formula	symmetry	experimental value	functional	result
monoclinic O3Y2	#12	O3Y2 (Ia-3): formation enthalpy -1906 kJ/mol, or -3.951 eV/atom (298 K)	PBE0	heat of formation -3.69 eV/atom
BDyRu2	#62	-	r2SCAN	shear modulus μ 88 GPa; modulus of elasticity in tension 226 GPa
O6ScY3	#148	-	HSE06	calculated direct gap E_g^dir 6.26 eV
Rb2Se4Te	#12	-	r2SCAN+rVV10	heat of formation -0.75 eV/atom
As4O12Sn	#60	-	r2SCAN	cell volume per atom 13.6 A^3/atom
Ta4TiW3	#47	-	r2SCAN	cell volume per atom 17.0 A^3/atom
Cu2HgGeSeS3	Cm	-	r2SCAN	LTC in the direction of easiest heat flow at room temperature from the phonon Boltzmann equation at the r2SCAN level 1.80 W/m·K
BaO6Sr5	#12	-	HSE06	calculated direct gap E_g^dir 4.44 eV